Calculated properties

Formula; Case; Method; Ground-state spin multiplicity
gaseous Co(EtCp)(OH); name: (ethylcyclopentadienyl)(hydroxo)cobalt; ωB97M-V//ωB97X-D3(BJ); 4